DFT results

DFT-LDA predicts that a v(Co)^0 center in Al3CoMn2 (space group P4/mmm) (24-atom cell, from the pure elements) (remark: doubtful: it includes the strain energy of another functional's geometry) has a formation energy of 1.45 eV.
HSE predicts that a Ru(Ge)^0 center in BaGe2Ru2 (space group Fddd) (30-atom cell, from the pure elements) (remark: doubtful: it includes the strain energy of another functional's geometry) has a formation energy of 3.80 eV.
GGA-PBEsol gives a Cu(Pt)^0 center in Cu3Pd4Pt (space group Pmma) (32-atom cell, from the pure elements) a formation energy of -0.03 eV.
HSE predicts that a Ni(Pb)^0 center (7-fold site) in La4Ni3Pb4 (space group R3) (33-atom cell, from the pure elements) (remark: doubtful: it includes the strain energy of another functional's geometry) has a formation energy of -0.33 eV.
r²SCAN predicts that a v(Al)^0 center (site 2 of 3) in Al4Ba2Ga3Mg (space group P-4m2) (30-atom cell, from the pure elements) has a formation energy of 0.90 eV.
OFR2 gives a v(Pd)^0 center (next to 2 Al, 6 Pd and 4 Sc) in AlPd5Sc2 (space group Pbam) (32-atom cell, from the pure elements) (remark: doubtful: it includes the strain energy of another functional's geometry) a formation energy of 1.66 eV.
r²SCAN gives a Co(Fe)^0 center (site 1 of 2) in Co2FeZr (space group C2/m) (36-atom cell, from the pure elements) a formation energy of 0.13 eV.
r²SCAN gives a neutral Sc vacancy in ScInGa2N4 (space group R-3m) (32-atom cell, from the pure elements) a formation energy of 8.94 eV.
r2SCAN+SOC gives a v(Ge)^0 center (site 4 of 9) in ordered Sn0.1875Ge0.8125 (space group Cm) (32-atom cell, Sn-rich) (remark: doubtful: it includes the strain energy of another functional's geometry) a formation energy of 2.64 eV.
HSE predicts that a Mo(Ni)^0 center in MoNi3 (space group P6_3/mmc) (24-atom cell, Ni-rich) (remark: doubtful: it includes the strain energy of another functional's geometry) has a formation energy of -0.73 eV.
r2SCAN+SOC gives a Sc(In)^0 center in Au3InSc2 (space group P-3m1) (36-atom cell, from the pure elements) (remark: doubtful: it includes the strain energy of another functional's geometry) a formation energy of -0.79 eV.
OFR2 gives a Va(N)^0 center (next to 6 Zr) in CN2VZr2 (space group P3m1) (24-atom cell, from the pure elements) (remark: doubtful: it includes the strain energy of another functional's geometry) a formation energy of 3.49 eV.
HSE predicts that a v(O)^0 center (site 2 of 2) in Hf4O (space group R-3) (30-atom cell, O-rich) (remark: doubtful: it includes the strain energy of another functional's geometry) has a formation energy of 5.92 eV.
r2SCAN+D4 gives a v(P)^0 center (site 1 of 3) in Al4As4B3P3 (space group R3m) (56-atom cell, from the pure elements) (remark: doubtful: it includes the strain energy of another functional's geometry) a formation energy of 4.11 eV.
PET-OMat-S (machine-learned potential) gives a v(In)^0 center (next to 4 In and 8 Ir) in In3Ir5 (space group Cmmm) (32-atom cell, In-rich) a formation energy of 1.69 eV.
HSE predicts that a v(In)^0 center (next to 2 P and 2 Sb) in In6NPSb4 (space group Pmm2) (24-atom cell, from the pure elements) (remark: doubtful: it includes the strain energy of another functional's geometry) has a formation energy of 3.70 eV.
r2SCAN+SOC gives a Sb(i)^0 center in ordered In0.75Ga0.25Sb (space group C2) (24-atom cell, from the pure elements) (remark: doubtful: it includes the strain energy of another functional's geometry) a formation energy of 1.07 eV.
r²SCAN gives a neutral O vacancy (site 4 of 6) in CuGaSn3O8 (space group Cm) (26-atom cell, from the pure elements) a formation energy of 4.18 eV.
AM05 predicts that a K(i)^0 center in Br6K2LaRb (space group R3) (40-atom cell, from the pure elements) (remark: doubtful: it includes the strain energy of another functional's geometry) has a formation energy of 0.38 eV.
MACE-MPA-0 (machine-learned potential) predicts that a v(Cl)^0 center in Cl6Cs2NaY (space group Fm-3m) (30-atom cell, from the pure elements) has a formation energy of 3.60 eV.
optB88-vdW gives a neutral H interstitial in PdCuTe4 (space group P2/m) (24-atom cell, from the pure elements) (remark: doubtful: it includes the strain energy of another functional's geometry) a formation energy of 0.72 eV.
r2SCAN+D3(BJ) predicts that a v(O)^0 center (4-fold site) in Ba2O6YZr (space group C2/m) (30-atom cell, from the pure elements) (remark: doubtful: it includes the strain energy of another functional's geometry) has a formation energy of -0.22 eV.
DFT-LDA predicts that a neutral Cu interstitial in Cd2Zn5S6Te (space group R3m) (42-atom cell, from the pure elements) has a formation energy of 2.23 eV.
SevenNet-l3i5 (machine-learned potential) gives an Al(In)^0 center in ordered Zr3In0.5Al0.5 (space group Pm-3) (32-atom cell, from the pure elements) a formation energy of -0.30 eV.
r²SCAN gives a Zr(Mg)^0 center in MgNZr3 (space group Cmcm) (30-atom cell, from the pure elements) a formation energy of 0.24 eV.
r²SCAN predicts that a Mg(Pd)^0 center (6-fold site) in MgPdZr (space group P31m) (27-atom cell, from the pure elements) has a formation energy of 2.45 eV.
PET-OMAD-S (machine-learned potential) predicts that a neutral Sn interstitial in LaSnBi2 (space group P4/mmm) (32-atom cell, from the pure elements) (remark: doubtful: the cell, or its vacuum, may be too small for this result) has a formation energy of 1.96 eV.
r²SCAN predicts that a neutral Al vacancy (11-fold site) in CrCoAl5 (space group P4/mmm) (28-atom cell, from the pure elements) (remark: doubtful: it includes the strain energy of another functional's geometry) has a formation energy of 2.18 eV.
OFR2 gives a v(Zr)^0 center (site 2 of 2) in ordered Hf0.6Zr0.4Se1.2Te0.8 (space group P3m1) (45-atom cell, from the pure elements) (remark: doubtful: it includes the strain energy of another functional's geometry) a formation energy of 4.80 eV.
BEEF-vdW gives a v(Ni)^0 center in NiSiY (space group I4_1md) (30-atom cell, from the pure elements) (remark: doubtful: it includes the strain energy of another functional's geometry) a formation energy of 1.79 eV.
vdW-DF-C09 gives a v(Zr)^0 center (17-fold site) in SSb3Zr5 (space group P-31m) (54-atom cell, from the pure elements) (remark: doubtful: it includes the strain energy of another functional's geometry) a formation energy of 1.82 eV.
GGA-PBEsol predicts that a v(Ge)^0 center (next to 3 Co and 6 Mn) in CoGeMn (space group P31m) (27-atom cell, from the pure elements) has a formation energy of 2.98 eV.